r²SCAN gives Lu substituting for Sc in NaScO2 (I41/amd) (1 in 8) a substitution energy of 0.0 eV.

r²SCAN predicts that a Sb substitutional on Pd (SbPd) in cubic CdLi<sub>2</sub>Pd (No. 225) (on 1 of 8 sublattice sites) has a substitution energy of -0.2 eV.

PBE gives a Sn substitutional on Ge (SnGe) in tetragonal Ge<sub>2</sub>Hf<sub>3</sub> (No. 127) (on 1 of 12 sublattice sites) (remark: doubtful: it includes the strain energy of another functional's geometry) a substitution energy of 1.2 eV.

r2SCAN+D3(BJ) gives a N substitutional on O (NO) (site 5 of 5) in orthorhombic Ba<sub>2</sub>O<sub>6</sub>SnTi (No. 25) (on 1 of 24 sublattice sites) (remark: doubtful: it includes the strain energy of another functional's geometry) a substitution energy of 5.2 eV.